{"compound": "hexagonal LiClF2", "space_group": "P6_3/mmc", "method": "LDA", "directionally averaged hole effective mass (harmonic mean) [m_0]": 1.204}
{"compound": "orthorhombic In2H2I3Br", "space_group": "Fmm2", "method": "PBEsol", "directionally averaged hole effective mass (harmonic mean) [m_0]": 0.344}